Relaxed structures from a DFT study of W at the Σ3 (112)[1-10] symmetric tilt grain boundary in fcc Cu

They can include metastable forms and reference structures, such as a clean host or a free molecule. Learned potentials proposed many of the starting structures, and made any amorphous part.

A periodic cell (Cu231W), relaxed in r2SCAN with the first 20 atoms held:
232
Lattice="5.0567 6.1932 0 -5.0567 6.1932 0 0 0 42.5377" pbc="T T T"
Cu 0 0.061 0.922
Cu -1.264 4.151 0.874
Cu 1.264 4.15 0.874
Cu -2.528 6.254 0.922
Cu 0 6.254 0.922
Cu 2.528 6.254 0.922
Cu -1.264 10.344 0.874
Cu 1.264 10.344 0.874
Cu -2.529 3.63 40.982
Cu 0 3.63 40.982
Cu 2.529 3.63 40.982
Cu 0 9.823 40.982
Cu -3.793 5.758 41.424
Cu -1.264 5.758 41.424
Cu 1.264 5.758 41.424
Cu 3.793 5.758 41.424
Cu -1.264 1.926 42.401
Cu 1.264 1.926 42.401
Cu -1.264 8.119 42.401
Cu 1.264 8.119 42.401
Cu 0.001 2.332 2.023
Cu -2.527 8.525 2.022
Cu 0.002 8.525 2.022
Cu 2.53 8.525 2.021
Cu -3.79 6.589 2.958
Cu -1.263 6.59 2.958
Cu 1.266 6.59 2.959
Cu 3.793 6.59 2.958
Cu -2.526 4.505 3.229
Cu 0.003 4.505 3.225
Cu 2.531 4.505 3.226
Cu 0.002 10.699 3.225
Cu -1.263 2.551 4.204
Cu 1.266 2.551 4.205
Cu -1.262 8.745 4.204
Cu 1.267 8.744 4.204
Cu 0.002 0.509 5.027
Cu -2.527 6.703 5.03
Cu 0 6.702 5.027
Cu 2.53 6.703 5.029
Cu -1.262 4.638 5.542
Cu 1.266 4.638 5.544
Cu -1.264 10.832 5.543
Cu 1.264 10.832 5.542
Cu 0 2.61 6.389
Cu -2.528 8.803 6.39
Cu 0.001 8.803 6.389
Cu 2.529 8.802 6.39
Cu 1.261 6.734 7.149
Cu 3.794 6.734 7.149
Cu -3.794 6.735 7.153
Cu -1.264 6.736 7.153
Cu -2.531 4.676 7.785
Cu -0.002 4.676 7.79
Cu 2.526 4.677 7.792
Cu -0.003 10.869 7.791
Cu -1.267 2.626 8.574
Cu 1.262 2.627 8.573
Cu -1.267 8.82 8.574
Cu 1.262 8.819 8.574
Cu -0.004 0.562 9.313
Cu -2.532 6.753 9.311
Cu -0.004 6.755 9.313
Cu 2.525 6.754 9.302
Cu -3.797 4.696 9.999
Cu -1.27 4.696 9.998
Cu 1.259 4.696 10.003
Cu 3.787 4.695 10.003
Cu -0.004 2.64 10.761
Cu -2.533 8.831 10.759
Cu -0.006 8.833 10.761
Cu 2.524 8.834 10.758
Cu -3.799 6.773 11.488
Cu -1.27 6.773 11.488
Cu 1.265 6.772 11.48
Cu 3.78 6.772 11.48
Cu -2.536 4.713 12.191
Cu -0.005 4.712 12.195
Cu 2.521 4.706 12.199
Cu -0.009 10.905 12.195
Cu -1.272 2.655 12.947
Cu 1.258 8.848 12.947
Cu 1.258 2.655 12.96
Cu -1.272 8.848 12.96
Cu -0.021 0.597 13.654
Cu -2.537 6.787 13.664
Cu 0.004 6.789 13.654
Cu 2.52 6.778 13.666
Cu -3.804 4.723 14.375
Cu -1.272 4.723 14.375
Cu 1.252 4.727 14.392
Cu 3.785 4.727 14.392
Cu 2.519 8.843 15.138
Cu -0.02 2.673 15.155
Cu -2.538 8.869 15.163
Cu 0.001 8.866 15.155
Cu -3.821 6.808 15.82
Cu -1.256 6.808 15.819
Cu 1.261 6.801 15.856
Cu 3.775 6.801 15.857
Cu -2.54 4.701 16.548
Cu -0.019 4.746 16.567
Cu 2.517 4.734 16.576
Cu -0.003 10.94 16.567
Cu -1.286 2.657 17.385
Cu 1.223 2.696 17.376
Cu -1.244 8.89 17.376
Cu 1.266 8.851 17.384
Cu -0.042 0.611 18.046
W -2.538 6.799 18.038
Cu 0.022 6.804 18.044
Cu 2.518 6.796 18.042
Cu -3.824 4.682 18.754
Cu -1.256 4.682 18.754
Cu 1.262 4.709 18.753
Cu 3.772 4.71 18.754
Cu -0.006 2.664 19.721
Cu -2.538 8.868 19.72
Cu -0.014 8.857 19.72
Cu 2.519 8.867 19.71
Cu -3.825 6.719 20.212
Cu -1.25 6.718 20.212
Cu 1.267 6.73 20.182
Cu 3.772 6.731 20.183
Cu -1.269 4.372 21.147
Cu 1.249 10.566 21.146
Cu 1.257 4.38 21.152
Cu -1.276 10.574 21.153
Cu -1.274 2.146 22.12
Cu 1.254 2.144 22.143
Cu -1.278 8.337 22.143
Cu 1.251 8.34 22.118
Cu -2.538 6.226 22.236
Cu 2.518 6.234 22.239
Cu -0.025 0.045 22.256
Cu 0.004 6.238 22.255
Cu -2.541 3.945 23.306
Cu -0.013 3.949 23.307
Cu 2.517 3.947 23.312
Cu -0.01 10.142 23.307
Cu -3.805 5.872 24.265
Cu -1.276 5.872 24.265
Cu 1.26 5.872 24.28
Cu 3.772 5.872 24.28
Cu -0.015 1.771 24.502
Cu -2.542 7.96 24.504
Cu -0.012 7.964 24.502
Cu 2.515 7.966 24.492
Cu -1.278 3.717 25.496
Cu 1.25 3.716 25.497
Cu -1.276 9.909 25.497
Cu 1.251 9.91 25.496
Cu -2.541 5.76 26.33
Cu -0.014 5.761 26.331
Cu 2.516 5.758 26.348
Cu -0.011 11.954 26.331
Cu -1.277 1.634 26.83
Cu 1.252 1.634 26.833
Cu -1.276 7.827 26.833
Cu 1.254 7.827 26.83
Cu -2.54 3.664 27.683
Cu -0.013 3.666 27.685
Cu 2.516 3.664 27.683
Cu -0.011 9.859 27.685
Cu -3.802 5.739 28.451
Cu -1.276 5.739 28.451
Cu 1.25 5.739 28.455
Cu 3.786 5.738 28.454
Cu -0.01 1.608 29.083
Cu -2.538 7.802 29.086
Cu -0.008 7.802 29.084
Cu 2.519 7.801 29.085
Cu -1.274 3.663 29.871
Cu 1.256 3.663 29.87
Cu -1.274 9.856 29.87
Cu 1.256 9.856 29.871
Cu -2.537 5.734 30.61
Cu -0.01 5.733 30.612
Cu 2.52 5.733 30.609
Cu -0.006 11.926 30.612
Cu -1.271 1.603 31.299
Cu 1.257 1.603 31.298
Cu -1.271 7.796 31.298
Cu 1.257 7.796 31.299
Cu -2.535 3.664 32.059
Cu -0.007 3.664 32.057
Cu 2.521 3.664 32.057
Cu -0.007 9.858 32.057
Cu -3.798 5.73 32.788
Cu -1.271 5.73 32.788
Cu 1.259 5.73 32.786
Cu 3.786 5.73 32.786
Cu -0.005 1.602 33.494
Cu -2.533 7.795 33.492
Cu -0.005 7.795 33.494
Cu 2.523 7.795 33.494
Cu -1.268 3.665 34.25
Cu 1.26 3.665 34.25
Cu -1.269 9.858 34.25
Cu 1.259 9.858 34.251
Cu -2.532 5.728 34.97
Cu -0.004 5.729 34.967
Cu 2.524 5.728 34.967
Cu -0.004 11.922 34.967
Cu -1.267 1.602 35.679
Cu 1.262 1.602 35.679
Cu -1.268 7.795 35.678
Cu 1.261 7.795 35.679
Cu -2.531 3.665 36.454
Cu -0.002 3.665 36.455
Cu 2.526 3.666 36.455
Cu -0.003 9.858 36.454
Cu -3.795 5.724 37.145
Cu -1.266 5.724 37.146
Cu 1.263 5.725 37.145
Cu 3.791 5.724 37.145
Cu 0 1.603 37.853
Cu -2.529 7.797 37.853
Cu -0.001 7.796 37.853
Cu 2.528 7.797 37.853
Cu -1.265 3.665 38.68
Cu 1.264 3.665 38.68
Cu -1.265 9.858 38.68
Cu 1.264 9.858 38.68
Cu -2.528 5.717 39.307
Cu 0 5.717 39.307
Cu 2.528 5.717 39.307
Cu 0 11.91 39.307
Cu -1.263 1.605 40.013
Cu 1.266 1.604 40.013
Cu -1.263 7.797 40.013
Cu 1.266 7.798 40.013

A periodic cell (Cu231W), relaxed in r2SCAN with the first 20 atoms held:
232
Lattice="5.0567 6.1932 0 -5.0567 6.1932 0 0 0 42.5377" pbc="T T T"
Cu 0 0.061 0.922
Cu -1.264 4.151 0.874
Cu 1.264 4.15 0.874
Cu -2.528 6.254 0.922
Cu 0 6.254 0.922
Cu 2.528 6.254 0.922
Cu -1.264 10.344 0.874
Cu 1.264 10.344 0.874
Cu -2.529 3.63 40.982
Cu 0 3.63 40.982
Cu 2.529 3.63 40.982
Cu 0 9.823 40.982
Cu -3.793 5.758 41.424
Cu -1.264 5.758 41.424
Cu 1.264 5.758 41.424
Cu 3.793 5.758 41.424
Cu -1.264 1.926 42.401
Cu 1.264 1.926 42.401
Cu -1.264 8.119 42.401
Cu 1.264 8.119 42.401
Cu 0.001 2.328 2.023
Cu -2.527 8.521 2.023
Cu 0.001 8.521 2.023
Cu 2.53 8.521 2.023
Cu -3.791 6.577 2.955
Cu -1.263 6.577 2.955
Cu 1.266 6.577 2.955
Cu 3.794 6.577 2.955
Cu -2.525 4.492 3.236
Cu 0.003 4.492 3.237
Cu 2.531 4.492 3.236
Cu 0.003 10.685 3.236
Cu -1.262 2.529 4.207
Cu 1.267 2.529 4.207
Cu -1.262 8.722 4.207
Cu 1.267 8.722 4.207
Cu 0.001 0.478 5.026
Cu -2.527 6.67 5.026
Cu 0.002 6.67 5.026
Cu 2.53 6.67 5.027
Cu -1.263 4.606 5.553
Cu 1.265 4.606 5.553
Cu -1.264 10.799 5.553
Cu 1.265 10.8 5.553
Cu 0.001 2.571 6.392
Cu -2.528 8.763 6.392
Cu 0.001 8.764 6.393
Cu 2.529 8.764 6.392
Cu -3.794 6.692 7.151
Cu -1.264 6.692 7.152
Cu 1.263 6.692 7.153
Cu 3.792 6.692 7.152
Cu -2.53 4.631 7.796
Cu -0.002 4.631 7.796
Cu 2.526 4.631 7.798
Cu -0.003 10.825 7.796
Cu -1.267 2.577 8.577
Cu 1.262 2.577 8.576
Cu -1.267 8.77 8.576
Cu 1.262 8.77 8.577
Cu -0.003 0.509 9.314
Cu -2.532 6.702 9.312
Cu -0.004 6.703 9.314
Cu 2.525 6.702 9.313
Cu -1.269 4.641 10.004
Cu 1.259 4.642 10.007
Cu 3.789 4.641 10.007
Cu 1.26 10.834 10.004
Cu -0.004 2.581 10.762
Cu -2.533 8.775 10.763
Cu -0.005 8.774 10.763
Cu 2.524 8.774 10.763
Cu -3.797 6.711 11.49
Cu -1.271 6.711 11.49
Cu 1.259 6.711 11.491
Cu 3.787 6.711 11.49
Cu -2.535 4.647 12.194
Cu -0.008 4.648 12.199
Cu 2.522 4.647 12.198
Cu -0.005 10.841 12.2
Cu -1.271 2.586 12.954
Cu 1.257 2.585 12.955
Cu -1.271 8.778 12.955
Cu 1.256 8.779 12.955
Cu -0.008 0.525 13.671
Cu -2.536 6.715 13.674
Cu -0.008 6.718 13.671
Cu 2.52 6.717 13.672
Cu -3.798 4.652 14.381
Cu -1.276 4.652 14.381
Cu 1.255 4.651 14.38
Cu 3.785 4.65 14.38
Cu -0.009 2.591 15.161
Cu -2.537 8.78 15.156
Cu -0.009 8.784 15.161
Cu 2.519 8.783 15.156
Cu 1.254 6.725 15.848
Cu 3.783 6.725 15.848
Cu -3.803 6.725 15.851
Cu -1.274 6.725 15.851
Cu -0.015 4.658 16.55
Cu 2.518 4.652 16.548
Cu -0.007 10.851 16.55
Cu -2.539 4.654 16.561
Cu -1.279 2.593 17.381
Cu 1.253 2.595 17.383
Cu -1.275 8.787 17.382
Cu 1.255 8.786 17.381
Cu -0.012 0.545 18.017
Cu -2.541 6.734 18.015
Cu -0.012 6.739 18.017
Cu 2.516 6.737 18.01
Cu -1.273 4.652 18.72
Cu 1.25 4.661 18.701
Cu 3.782 4.661 18.701
Cu 1.248 10.845 18.719
Cu -0.019 2.631 19.681
Cu -2.542 8.816 19.668
Cu -0.008 8.825 19.682
Cu 2.515 8.822 19.695
Cu -3.812 6.688 20.133
Cu -1.272 6.689 20.134
Cu 1.249 6.7 20.135
Cu 3.781 6.699 20.135
Cu -1.287 4.343 21.109
Cu 1.234 4.331 21.084
Cu -1.261 10.522 21.085
Cu 1.26 10.535 21.109
Cu -1.283 2.122 22.118
Cu 1.224 2.09 22.103
Cu -1.256 8.282 22.106
Cu 1.252 8.315 22.121
Cu -2.543 6.2 22.178
Cu -0.005 6.188 22.178
Cu 2.515 6.226 22.173
Cu 5.033 6.188 22.179
Cu -0.045 3.947 23.29
W 2.514 3.938 23.301
Cu -2.543 3.951 23.286
Cu 0.016 10.14 23.29
Cu -3.806 5.897 24.226
Cu -1.281 5.898 24.225
Cu 1.233 5.94 24.25
Cu 3.796 5.941 24.251
Cu 0.006 1.817 24.529
Cu -0.037 8.009 24.531
Cu 2.513 8.007 24.514
Cu -2.545 7.949 24.613
Cu -1.286 3.768 25.495
Cu 1.233 3.776 25.535
Cu -1.264 9.969 25.536
Cu 1.256 9.961 25.495
Cu -2.544 5.822 26.317
Cu -0.026 5.83 26.316
Cu 2.514 5.833 26.321
Cu -0.003 12.023 26.317
Cu -1.273 1.699 26.842
Cu 1.246 7.892 26.841
Cu 1.245 1.695 26.881
Cu -1.273 7.888 26.881
Cu -2.542 3.729 27.687
Cu -0.026 3.74 27.707
Cu 2.515 3.733 27.703
Cu 0 9.933 27.707
Cu 1.251 5.805 28.446
Cu 3.781 5.805 28.446
Cu -3.802 5.804 28.452
Cu -1.28 5.803 28.452
Cu -0.014 1.671 29.101
Cu -2.539 7.863 29.108
Cu -0.008 7.864 29.101
Cu 2.517 7.861 29.09
Cu -1.283 3.722 29.884
Cu 1.252 3.723 29.88
Cu -1.273 9.916 29.88
Cu 1.261 9.916 29.884
Cu -2.538 5.787 30.615
Cu -0.01 5.788 30.612
Cu 2.519 5.786 30.613
Cu -0.009 11.981 30.612
Cu -1.274 1.653 31.304
Cu 1.256 1.653 31.311
Cu -1.273 7.846 31.311
Cu 1.257 7.846 31.304
Cu -2.537 3.711 32.073
Cu -0.01 3.712 32.061
Cu 2.52 3.711 32.065
Cu -0.007 9.906 32.061
Cu -3.8 5.773 32.791
Cu -1.272 5.773 32.792
Cu 1.256 5.773 32.79
Cu 3.786 5.773 32.79
Cu -0.007 1.642 33.498
Cu -2.535 7.835 33.504
Cu -0.005 7.835 33.498
Cu 2.522 7.835 33.497
Cu -1.268 3.701 34.258
Cu 1.257 3.701 34.254
Cu -1.269 9.895 34.254
Cu 1.256 9.894 34.258
Cu -2.533 5.761 34.972
Cu -0.005 5.762 34.972
Cu 2.524 5.761 34.97
Cu -0.004 11.955 34.972
Cu -1.269 1.632 35.682
Cu 1.259 1.632 35.683
Cu -1.266 7.824 35.682
Cu 1.261 7.825 35.682
Cu -2.532 3.69 36.458
Cu -0.003 3.69 36.46
Cu 2.525 3.69 36.456
Cu -0.004 9.884 36.46
Cu -3.795 5.746 37.148
Cu -1.267 5.746 37.148
Cu 1.262 5.746 37.147
Cu 3.79 5.746 37.147
Cu -0.002 1.621 37.855
Cu -2.53 7.814 37.853
Cu -0.001 7.815 37.855
Cu 2.527 7.815 37.855
Cu -1.266 3.677 38.683
Cu 1.264 3.677 38.683
Cu -1.266 9.871 38.683
Cu 1.263 9.871 38.684
Cu -2.529 5.728 39.308
Cu 0 5.728 39.307
Cu 2.528 5.728 39.307
Cu 0 11.921 39.307
Cu -1.264 1.61 40.014
Cu 1.265 1.61 40.013
Cu -1.264 7.803 40.013
Cu 1.265 7.803 40.014

A periodic cell (Cu231W), relaxed in r2SCAN with the first 20 atoms held:
232
Lattice="5.0567 6.1932 0 -5.0567 6.1932 0 0 0 42.5377" pbc="T T T"
Cu 0 0.061 0.922
Cu -1.264 4.151 0.874
Cu 1.264 4.15 0.874
Cu -2.528 6.254 0.922
Cu 0 6.254 0.922
Cu 2.528 6.254 0.922
Cu -1.264 10.344 0.874
Cu 1.264 10.344 0.874
Cu -2.529 3.63 40.982
Cu 0 3.63 40.982
Cu 2.529 3.63 40.982
Cu 0 9.823 40.982
Cu -3.793 5.758 41.424
Cu -1.264 5.758 41.424
Cu 1.264 5.758 41.424
Cu 3.793 5.758 41.424
Cu -1.264 1.926 42.401
Cu 1.264 1.926 42.401
Cu -1.264 8.119 42.401
Cu 1.264 8.119 42.401
Cu 0.002 2.33 2.023
Cu -2.527 8.523 2.024
Cu 0.001 8.523 2.024
Cu 2.529 8.523 2.023
Cu -3.791 6.584 2.957
Cu -1.262 6.583 2.957
Cu 1.266 6.584 2.957
Cu 3.794 6.583 2.958
Cu -2.526 4.499 3.232
Cu 0.003 4.499 3.232
Cu 2.532 4.499 3.232
Cu 0.003 10.692 3.232
Cu -1.262 2.54 4.205
Cu 1.267 2.541 4.207
Cu -1.262 8.733 4.208
Cu 1.267 8.734 4.207
Cu 0.001 0.494 5.028
Cu -2.527 6.688 5.028
Cu 0.002 6.687 5.028
Cu 2.53 6.687 5.029
Cu -1.264 4.623 5.547
Cu 1.265 4.623 5.549
Cu 1.264 10.816 5.549
Cu -1.264 10.816 5.55
Cu 0 2.59 6.391
Cu -2.528 8.784 6.393
Cu 0 8.784 6.393
Cu 2.529 8.784 6.392
Cu -3.794 6.715 7.153
Cu -1.265 6.715 7.151
Cu 1.263 6.715 7.154
Cu 3.792 6.714 7.153
Cu -2.531 4.655 7.792
Cu -0.002 4.655 7.792
Cu 2.526 4.655 7.796
Cu -0.002 10.848 7.796
Cu -1.267 2.602 8.576
Cu 1.26 2.603 8.576
Cu -1.267 8.796 8.577
Cu 1.262 8.796 8.576
Cu -0.004 0.537 9.314
Cu -2.532 6.73 9.313
Cu -0.004 6.73 9.313
Cu 2.525 6.73 9.314
Cu -3.797 4.671 10.006
Cu -1.269 4.67 9.999
Cu 1.258 4.671 10.005
Cu 3.787 4.67 10.006
Cu -0.006 2.612 10.763
Cu -2.535 8.805 10.761
Cu -0.004 8.805 10.761
Cu 2.523 8.805 10.763
Cu -3.799 6.745 11.491
Cu -1.271 6.742 11.492
Cu 1.258 6.744 11.491
Cu 3.786 6.744 11.492
Cu -2.532 4.682 12.195
Cu -0.011 4.681 12.195
Cu 2.519 4.682 12.198
Cu -0.006 10.875 12.198
Cu -1.272 8.814 12.95
Cu -1.272 2.622 12.957
Cu 1.254 2.623 12.956
Cu 1.259 8.816 12.956
Cu -0.008 0.561 13.675
Cu -2.538 6.755 13.672
Cu -0.009 6.755 13.673
Cu 2.519 6.755 13.675
Cu -3.793 4.692 14.376
Cu -1.274 4.693 14.389
Cu 1.245 4.692 14.376
Cu 3.783 4.691 14.376
Cu -0.015 2.63 15.162
Cu -2.541 8.824 15.151
Cu -0.008 8.824 15.15
Cu 2.523 8.823 15.162
Cu -3.801 6.77 15.855
Cu -1.276 6.767 15.852
Cu 1.25 6.77 15.855
Cu 3.781 6.766 15.859
Cu 2.501 4.7 16.532
Cu 0.003 10.893 16.532
Cu -2.541 4.699 16.568
Cu -0.012 4.7 16.569
Cu 1.248 2.639 17.377
Cu -1.276 2.656 17.399
Cu -1.277 8.826 17.358
Cu 1.255 8.832 17.377
Cu -0.009 0.605 18.022
Cu -2.545 6.775 18.025
Cu -0.009 6.776 18.025
Cu 2.512 6.798 18.021
Cu 3.779 4.721 18.638
Cu -3.822 4.702 18.733
Cu -1.278 4.718 18.74
Cu 1.266 4.703 18.733
Cu -0.013 2.694 19.691
Cu -2.551 8.848 19.655
Cu -0.007 8.848 19.655
Cu 2.514 8.886 19.692
Cu 3.78 6.768 20.143
Cu -3.81 6.734 20.156
Cu -1.278 6.745 20.17
Cu 1.255 6.735 20.156
Cu -1.278 4.388 21.129
Cu 1.216 4.384 21.138
W -1.278 10.581 21.093
Cu 1.284 10.576 21.138
Cu -1.279 2.172 22.11
Cu 1.274 2.17 22.114
Cu 1.225 8.362 22.116
Cu 0.002 0.087 22.235
Cu -2.546 6.231 22.217
Cu -0.011 6.232 22.216
Cu 2.499 6.28 22.234
Cu -1.279 8.31 22.21
Cu -2.536 3.957 23.309
Cu -0.022 3.957 23.31
Cu 2.503 3.971 23.327
Cu -0.005 10.164 23.328
Cu -3.8 5.897 24.261
Cu -1.279 5.9 24.253
Cu 1.242 5.897 24.26
Cu 3.778 5.904 24.264
Cu -0.009 1.794 24.499
Cu -2.551 7.983 24.527
Cu -0.008 7.983 24.528
Cu 2.507 7.988 24.497
Cu -1.28 3.744 25.495
Cu 1.242 3.75 25.511
Cu -1.279 9.934 25.506
Cu 1.257 9.943 25.511
Cu -2.54 5.79 26.328
Cu -0.017 5.79 26.328
Cu 2.515 5.789 26.329
Cu -0.015 11.982 26.329
Cu -1.278 1.663 26.826
Cu 1.248 1.662 26.838
Cu -1.278 7.854 26.843
Cu 1.253 7.855 26.837
Cu -2.536 3.693 27.691
Cu -0.019 3.693 27.691
Cu 2.513 3.692 27.689
Cu -0.011 9.885 27.689
Cu -3.803 5.766 28.449
Cu 1.251 5.766 28.449
Cu 3.781 5.763 28.45
Cu -1.276 5.763 28.45
Cu -0.012 1.631 29.084
Cu -2.539 7.825 29.089
Cu -0.011 7.825 29.09
Cu 2.519 7.825 29.083
Cu -1.275 3.685 29.88
Cu 1.252 3.687 29.869
Cu -1.275 9.879 29.873
Cu 1.255 9.88 29.87
Cu -2.537 5.754 30.611
Cu -0.011 5.754 30.611
Cu 2.518 5.754 30.609
Cu -0.009 11.948 30.61
Cu -1.273 1.622 31.299
Cu 1.255 1.623 31.298
Cu -1.272 7.816 31.303
Cu 1.257 7.816 31.298
Cu -2.538 3.683 32.061
Cu -0.006 3.683 32.061
Cu 2.519 3.683 32.057
Cu -0.007 9.876 32.058
Cu -3.799 5.748 32.787
Cu -1.271 5.746 32.789
Cu 1.257 5.747 32.787
Cu 3.786 5.746 32.786
Cu -0.007 1.617 33.494
Cu -2.536 7.81 33.494
Cu -0.004 7.81 33.493
Cu 2.523 7.81 33.494
Cu -1.27 9.871 34.249
Cu -1.27 3.678 34.251
Cu 1.259 3.679 34.253
Cu 1.258 9.872 34.252
Cu -2.533 5.741 34.969
Cu -0.005 5.741 34.969
Cu 2.524 5.741 34.968
Cu -0.005 11.934 34.967
Cu -1.268 1.613 35.679
Cu 1.26 1.613 35.68
Cu -1.268 7.806 35.677
Cu 1.261 7.807 35.679
Cu -2.531 3.675 36.455
Cu -0.004 3.675 36.455
Cu 2.526 3.675 36.455
Cu -0.004 9.868 36.455
Cu -3.795 5.733 37.145
Cu -1.267 5.733 37.146
Cu 1.262 5.733 37.145
Cu 3.79 5.733 37.144
Cu -0.002 1.61 37.854
Cu -2.529 7.803 37.852
Cu -0.002 7.804 37.852
Cu 2.527 7.804 37.854
Cu -1.265 3.669 38.681
Cu 1.264 3.67 38.679
Cu -1.265 9.863 38.681
Cu 1.263 9.863 38.68
Cu -2.529 5.721 39.307
Cu 0 5.721 39.307
Cu 2.528 5.721 39.306
Cu -0.001 11.915 39.306
Cu -1.263 1.607 40.014
Cu 1.266 1.607 40.012
Cu -1.263 7.8 40.013
Cu 1.264 7.8 40.012
